Formula, Space group, Case, Theory, Remark, Result, experimental value
GeO4Ti, P2_1/c, Nb incorporated on the Ti sublattice, r2SCAN with HSE06 band edges, further charges may be stable, transition level ε(0/+) measured from the VBM 2.88 eV; transition level ε(0/+) measured down from the CBM 0.35 eV, -
gamma-B3BiO6, -, B self-interstitial, HSE06, -, transition level ε(+/3+) measured from the VBM 3.26 eV; transition level ε(+/3+) measured down from the CBM 1.68 eV, -
Li4P2Sr, R-3m, Sr self-interstitial, r2SCAN with HSE06 band edges, further charges may be stable, transition level ε(+/2+) measured from the VBM 1.54 eV; transition level ε(+/2+) measured down from the CBM 0.11 eV; transition level ε(0/+) measured from the VBM 1.62 eV; transition level ε(0/+) measured down from the CBM 0.03 eV, -
B1 OSr, -, Sr self-interstitial, r2SCAN with HSE06 band edges, further charges may be stable, transition level ε(0/+) measured from the VBM 4.77 eV, -
rhombohedral LaAlO3, R-3c, Ca on La's site next to interstitial H, PBE0, -, transition level ε(0/+) measured from the VBM 0.54 eV; transition level ε(2−/0) measured from the VBM 4.96 eV, -
rock-salt BaS, -, N incorporated on the S sublattice, r2SCAN+rVV10 with HSE06 band edges, further charges may be stable, transition level ε(2+/3+) measured from the VBM 0.63 eV; transition level ε(2+/3+) measured down from the CBM 2.49 eV, -
O7Sr2V2, C2/m, Mo incorporated on the vanadium sublattice, r2SCAN with HSE06 band edges, -, transition level ε(0/+) measured from the VBM 3.81 eV, -
ordered GeSe0.875S0.125, P-1, "Gd incorporated on the Ge sublattice, site 2i at 0.33 0.73 0.63", r2SCAN+rVV10 with HSE06 band edges, further charges may be stable; 4f levels left out, transition level ε(0/+) measured from the VBM 1.40 eV, -
CdCu2S2SnTe2, Fmm2, N incorporated on the Te sublattice, HSE06, -, transition level ε(−/0) measured from the VBM 0.03 eV; transition level ε(−/0) measured down from the CBM 0.53 eV, -
ordered Hf0.5Ti0.5O2, P2/c, Nb incorporated on the Hf sublattice, r2SCAN with HSE06 band edges, further charges may be stable, transition level ε(0/+) measured from the VBM 3.53 eV; transition level ε(0/+) measured down from the CBM 1.30 eV, -
wittichenite (BiCu3S3), -, "Cr incorporated on the Cu sublattice, site 4a at 0.06 0.17 0.6", DD-RSH-CAM, -, transition level ε(0/+) measured from the VBM 1.44 eV; transition level ε(0/+) measured down from the CBM 0.60 eV; transition level ε(−/0) measured from the VBM 1.81 eV; transition level ε(−/0) measured down from the CBM 0.24 eV, -
theta-Al2O3, C2/m, Si on Al's site next to a vacancy of O, HSE06, some electrons of Si_Al–v_O(-4) may be the host's own; Si_Al–v_O(-4) may not be converged, transition level ε(4−/−) measured from the VBM 6.49 eV; transition level ε(4−/−) measured down from the CBM 0.09 eV, -
trigonal F6GeK2, -, O incorporated on the F sublattice, r2SCAN with HSE06 band edges, -, transition level ε(+/2+) measured from the VBM 0.74 eV; transition level ε(+/2+) measured down from the CBM 8.00 eV, -
orthorhombic Cu8Se6Si, -, Si vacancy, HSE06, "By its imaginary polar vibration the perfect crystal would distort at 0 K, and these numbers are for the undistorted form", transition level ε(4−/3−) measured from the VBM 1.08 eV; transition level ε(4−/3−) measured down from the CBM 0.21 eV, -
Al2GaN3, Cm, N self-interstitial, r2SCAN with HSE06 band edges, further charges may be stable, transition level ε(2+/3+) measured from the VBM 0.47 eV; transition level ε(+/2+) measured from the VBM 0.63 eV, -
stannite CuZn2InS4, I-42m, N on S's site, HSE06, further charges may be stable, transition level ε(−/0) measured from the VBM 0.39 eV; transition level ε(−/0) measured down from the CBM 1.65 eV, -
AlBBaF2O3, P-62c, La incorporated on the Ba sublattice, r2SCAN with HSE06 band edges, further charges may be stable, transition level ε(−/+) measured from the VBM 7.13 eV; transition level ε(−/+) measured down from the CBM 1.17 eV; transition level ε(3−/−) measured from the VBM 7.84 eV; transition level ε(3−/−) measured down from the CBM 0.47 eV, -
LiO5TeV, P2_12_12_1, vanadium on the Te site, r2SCAN with HSE06 band edges, -, transition level ε(0/+) measured from the VBM 2.57 eV; transition level ε(0/+) measured down from the CBM 1.45 eV; transition level ε(−/0) measured from the VBM 2.86 eV; transition level ε(−/0) measured down from the CBM 1.16 eV, -
Ta6O13(TeO3)2, P63/m, W on Ta's site, r2SCAN+rVV10 with HSE06 band edges, -, transition level ε(0/+) measured from the VBM 3.27 eV; transition level ε(0/+) measured down from the CBM 1.06 eV; transition level ε(−/0) measured from the VBM 3.76 eV; transition level ε(−/0) measured down from the CBM 0.57 eV, -
CdCu2GeS2Se2, Fmm2, N incorporated on the Se sublattice, DD-RSH-CAM, -, transition level ε(−/0) measured from the VBM 0.96 eV; transition level ε(−/0) measured down from the CBM 0.64 eV, -
bixbyite O3Sc2, -, W in an interstitial position, r2SCAN with HSE06 band edges, further charges may be stable, transition level ε(2+/3+) measured from the VBM 2.92 eV; transition level ε(2+/3+) measured down from the CBM 2.78 eV; transition level ε(+/2+) measured from the VBM 3.09 eV; transition level ε(+/2+) measured down from the CBM 2.61 eV; transition level ε(0/+) measured from the VBM 4.21 eV; transition level ε(0/+) measured down from the CBM 1.49 eV, -
diamond cubic Si, Fd-3m, Ru in an interstitial position, HSE06, -, transition level ε(0/+) measured from the VBM 0.14 eV; transition level ε(0/+) measured down from the CBM 1.01 eV; transition level ε(−/0) measured from the VBM 1.13 eV; transition level ε(−/0) measured down from the CBM 0.01 eV, "Si (Fd-3m): defect level above the valence band 0.26 eV (for Ru, donor, interstitial (uncertain)), defect level above the valence band 0.26 eV (for Ru, donor, probably interstitial, activation energy), defect level below the conduction band 0.14 eV (for Ru, acceptor, interstitial (uncertain)), defect level below the conduction band 0.22 eV (for Ru, acceptor, interstitial)"
GeTe6Ti, C2/m, H in an interstitial position, HSE06, further charges may be stable, transition level ε(−/+) measured from the VBM 0.47 eV; transition level ε(−/+) measured down from the CBM 0.09 eV, -
Zn3WN4, Pmn21, "Mn on Zn's site, site 4b at 0.25 0.33 0.5", r2SCAN with HSE06 band edges, -, transition level ε(2+/3+) measured from the VBM 0.32 eV, -